Crystal  Space group  Case  Functional  Remark  Result
tetragonal Cu₂InGaSe₄  I4̄2m, no. 121  temperature: 300  Boltzmann equation in the hybrid HSE06  -  HSE06-BTE ⟨κl⟩ at 300 K 6.33 W/mK; smallest eigenvalue of κ_lat (HSE06, phonon BTE, T = 300 K) 5.46 W/mK; lattice thermal conductivity anisotropy ratio κ_max/κ_min at 300 K (BTE, HSE06) 1.24; mean ratio of phonon linewidth to phonon frequency at 300 K from the Boltzmann equation with HSE06 force constants 2.68 %; ratio of coherences' conductivity κC to total lattice thermal conductivity at 300 K (Boltzmann equation, HSE06) 2.02 %
Zr(SO4)2  Pnma  temperature: 300  Boltzmann equation in the hybrid HSE06  -  HSE06-BTE ⟨κl⟩ at 300 K 1.32 W/mK; smallest eigenvalue of κ_lat (HSE06, phonon BTE, T = 300 K) 1.13 W/mK; lattice thermal conductivity anisotropy ratio κ_max/κ_min at 300 K (BTE, HSE06) 1.39; mean ratio of phonon linewidth to phonon frequency at 300 K from the Boltzmann equation with HSE06 force constants 6.67 %; ratio of coherences' conductivity κC to total lattice thermal conductivity at 300 K (Boltzmann equation, HSE06) 46.03 %
InO  I4/mmm  temperature: 300  Boltzmann equation in the hybrid HSE06  -  HSE06-BTE ⟨κl⟩ at 300 K 22.69 W/mK; smallest eigenvalue of κ_lat (HSE06, phonon BTE, T = 300 K) 20.24 W/mK; lattice thermal conductivity anisotropy ratio κ_max/κ_min at 300 K (BTE, HSE06) 1.18; mean ratio of phonon linewidth to phonon frequency at 300 K from the Boltzmann equation with HSE06 force constants 2.08 %; ratio of coherences' conductivity κC to total lattice thermal conductivity at 300 K (Boltzmann equation, HSE06) 1.14 %
Mn2CrSbO6  R3  temperature: 300  Boltzmann equation in the hybrid HSE06  without scattering by spins  HSE06-BTE ⟨κl⟩ at 300 K 8.85 W/mK; smallest principal value of the lattice thermal conductivity tensor at 300 K (HSE06) 6.42 W/mK; lattice thermal conductivity anisotropy ratio κ_max/κ_min at 300 K (BTE, HSE06) 1.57